DFT results

With r2SCAN+rVV10, we obtain for Cs2ReCl6 in Fm-3m (at 300 K) a frequency ω at which the normalized cumulative κL reaches 50% of 28 1/cm and a frequency ω at which the normalized cumulative κL reaches 90% of 51 1/cm.
With r²SCAN, we obtain for K5La4Si4O16F in I-4 (at 600 K) a frequency ω at which the normalized cumulative κL reaches 50% of 52 1/cm and a frequency ω at which the normalized cumulative κL reaches 90% of 190 1/cm.